Calculated properties

1. Au2InSbSe4 (space group P1): r2SCAN+rVV10 quadrupole coupling size (Sb) 169 MHz, highest NQR line (Sb) 50.6 MHz
2. tetragonal CdZnSi2As4 (space group I-4, tetragonal): r²SCAN bulk modulus 72 GPa
3. rhombohedral Y2AsS (space group R-3m, rhombohedral): r²SCAN wavelength (dip in reflectance) 670 nm, reflectance (dip in reflectance) 3 %
4. monoclinic C13H19NO4 (space group P21, monoclinic): r2SCAN+rVV10 shifted to the HSE06 gap onset of direct absorption at 1 per μm 4.88 eV, theoretical onset above band gap 0.04 eV, onset of direct absorption at 10 per μm 5.80 eV, direct absorption at 589 nm 0.00 per μm, efficiency of an ideal solar cell 0.5 μm thick by direct absorption 0.0 %
5. monoclinic Ac(OH)2I (space group P21/m, monoclinic): r2SCAN+rVV10 hole mass (along a) 0.81 m_e, hole mass (along b) 1.2 m_e, hole mass (normal to the ab plane) 12 m_e
6. monoclinic SrLa3Cr4O12 (space group Cm, monoclinic): r2SCAN+U states at the Fermi level per eV per atom of its element (Sr 4d) 0.029, states at the Fermi level per eV per atom of its element (La 5d) 0.045, states at the Fermi level per eV per atom of its element (La 4f) 0.009, states at the Fermi level per eV per atom of its element (Cr 3d) 0.64, states at the Fermi level per eV per atom of its element (O 2p) 0.12
7. orthorhombic ZrIr (space group Cmcm, orthorhombic): r²SCAN shear modulus 69.2 GPa, Young's modulus 186 GPa, Poisson ratio 0.34, density 12.9 g/cm³, hydrostatic bulk modulus 200 GPa, universal anisotropy index 0.54
8. monoclinic C9H10ClNO3 (space group Cc, monoclinic): r2SCAN+rVV10 shifted to the HSE06 gap refractive index at 589 nm (along b) 1.70, refractive index at 589 nm (at 52° from a) 1.77, refractive index at 589 nm (at 33° from c) 1.84
9. Rb2SnI2Br4 (space group I4/mmm): HSE06 theoretical band gap 1.52 eV
10. trigonal Rb3AgSn2Cl9 (space group P-3m1, trigonal): r2SCAN+rVV10 states at Fermi level with spin-orbit coupling 0.23 per eV per atom
11. tetragonal Cu2BeSnSe4 (space group I-4, tetragonal): r²SCAN bulk over shear modulus 2.17, longitudinal sound speed 4.47 km/s, transverse sound speed 2.39 km/s, mean sound speed 2.67 km/s, Debye temperature 285 K, minimum lattice thermal conductivity 0.66 W/(m K)
12. hexagonal Sc3Ru3Ge2P (space group P-62m, hexagonal): r²SCAN field gradient Vzz (Sc) 0.48 ×10²¹ V/m², field gradient's asymmetry (Sc) 0.87, quadrupole coupling size (Sc) 2.58 MHz, highest NQR line (Sc) 0.507 MHz, field gradient Vzz (Ru) 7.16 ×10²¹ V/m², field gradient's asymmetry (Ru) 0.46
13. monoclinic CaFe(SO4)2 (space group C2/m, monoclinic): r2SCAN+U distance to the next valence band of its spin 1.44 eV
14. orthorhombic Bi2O2(BO3) (space group Cmc21, orthorhombic): r²SCAN interband ε2 (3 eV) 0.94, interband ε2 (5 eV) 3.5
15. ScTi2NbN4 (space group P2/m): r²SCAN permittivity at 633 nm (ε1) -9.9, permittivity at 633 nm (ε2) 3.5
16. orthorhombic Cu2Ag2Au3 (space group Cmmm, orthorhombic): r²SCAN nearest neighbours (Cu–Au) 2.69 Å, nearest neighbours (Ag–Ag) 2.80 Å
17. tetragonal YCo2P2 (space group P4/nmm, tetragonal): r²SCAN log moment slope with log volume 2.62, hydrostatic bulk modulus 166 GPa
18. orthorhombic CeNiGa2 (space group Cmmm, orthorhombic): r²SCAN plasma frequency 3.32 eV, rms Fermi velocity 3.25 ×10⁵ m/s, resistivity times mean free path 16.1 ×10⁻¹⁶ Ω m², lowest plasma frequency 1.73 eV, highest plasma frequency 3.95 eV, resistivity times mean free path along best axis 11.4 ×10⁻¹⁶ Ω m²
19. Li2BaCd2Ge2 (space group R-3m): r²SCAN plasma frequency 2.62 eV, rms Fermi velocity 4.99 ×10⁵ m/s, resistivity times mean free path 38.4 ×10⁻¹⁶ Ω m², lowest plasma frequency 2.10 eV, highest plasma frequency 2.84 eV, resistivity times mean free path along best axis 33.2 ×10⁻¹⁶ Ω m²
20. monoclinic Cs2PuB2O7 (space group C2/c, monoclinic): r2SCAN+U magnetisation 0.11 T
21. C12H34Cl2N4O2P2Pt (space group P-1): r2SCAN+rVV10 formation energy -0.34 eV per atom
22. tetragonal RhZn2 (space group I41/amd, tetragonal): r²SCAN mean Bader charge (Rh) -0.59 e, mean Bader charge (Zn) 0.29 e
23. monoclinic Rb2Li2ZrSe4 (space group C2/m, monoclinic): r2SCAN+rVV10 mean Bader basin volume (Rb) 27.7 Å³, mean Bader basin volume (Li) 3.5 Å³, mean Bader basin volume (Zr) 13.9 Å³, mean Bader basin volume (Se) 38.0 Å³
24. monoclinic Rh6PtCu (space group C2/m, monoclinic): r²SCAN theoretical band gap with spin-orbit coupling 0.00 eV